Calculated properties

CaSr$_{2}$SbO$_{6}$ [P2$_{1}$/c, no. 14]; r2SCAN; strontium electric field gradient (V$_{zz}$): -3.90 ×10²¹ V/m²; strontium electric field gradient (EFG) asymmetry parameter: 0.06; Sr quadrupolar coupling magnitude: 28.7 MHz; Sr NQR frequency ν$_{NQR}$ (highest line): 4.79 MHz; calcium electric field gradient (V$_{zz}$): -1.01 ×10²¹ V/m²; calcium electric field gradient (EFG) asymmetry parameter: 0.72
MnBaLiS$_{3}$ [P2$_{1}$/m, no. 11]; r2SCAN; lithium electric field gradient (V$_{zz}$): -0.058 ×10²¹ V/m²; lithium electric field gradient (EFG) asymmetry parameter: 0.76; Li quadrupolar coupling magnitude: 0.056 MHz; Li NQR frequency ν$_{NQR}$ (highest line): 0.031 MHz; barium electric field gradient (V$_{zz}$): 10.6 ×10²¹ V/m²; barium electric field gradient (EFG) asymmetry parameter: 0.12